When the reaction Mo(CH2CHCH2)Cp(CO)2* → Mo(cyclo[CCHCHCHCH])(CH2CHCH2)(CO)2* + H* on Mo(110) precovered with 11.4 O per nm² (1.75 nm² cell) is calculated with optB88-vdW//rev-vdW-DF2 (remark: the same calculation in rev-vdW-DF2 missed its lab check on clean surfaces' barriers; the layer rearranges into a higher form than its reference, and a lower one may exist; the layer has a lower arrangement that the search missed), the activation barrier from the adsorbed reactant is 1.82 eV.

We ran optB88-vdW//rev-vdW-DF2 on the reaction Ru(cymene)(tmm)* → Ru(cymene)* + tmm* on Ru(0001) precovered with 7.5 NH per nm² (1.59 nm² cell, cymene: p-cymene, tmm: trimethylenemethane) (remark: the same calculation in rev-vdW-DF2 missed its lab check on clean surfaces' barriers; the layer has a lower arrangement that the search missed; the layer rearranges into a lower form than its reference; only an estimate, as no saddle converged) and found that its activation barrier from the adsorbed reactant is 2.52 eV and its energy of the transition state relative to the gas-phase reactant is 1.30 eV.

We ran rev-vdW-DF2 on the surface reaction Ir(hfac)(CO)2* -> Ir(hfac)(CO)* + CO* over the (211) facet of Ir precovered with 4.4 Al per nm² (1.82 nm² cell, hfac: hexafluoroacetylacetonate) (remark: this method missed its lab check on clean surfaces' barriers; it may split as it lands) and found that its activation barrier from the adsorbed reactant is 0.34 eV.

When the reaction Rh(cyclo[CCH2CH2CHCHCH2CH2CH])(acac)* → Rh(acac)* + cyclo[CCH2CH2CHCHCH2CH2CH]* on Rh(100) (acac: acetylacetonate) is calculated with r²SCAN+rVV10//rev-vdW-DF2 (remark: the same calculation in rev-vdW-DF2 missed its lab check; a much lower path may exist; DFT didn't follow the whole path), the activation barrier from the adsorbed reactant is 1.45 eV.

When the reaction AlH(CH3)2* → AlH(CH3)* + CH3* on Al-terminated θ-CuAl2(001) precovered with 3.8 (Cp) per nm² (1.83 nm² cell) is calculated with rev-vdW-DF2 (remark: this method missed its lab check on clean surfaces' barriers; the surface itself rearranges; an adsorbed state may be short-lived; the barrier may be far too high, as the path may not begin at the reactant's lowest pose; the saddle has no imaginary mode on a rigid slab; the layer rearranges into a higher form than its reference, and a lower one may exist; the search may have missed a lower arrangement of the layer), the activation barrier from the adsorbed reactant is 1.31 eV and the reverse activation barrier from the separately adsorbed products is 0.41 eV.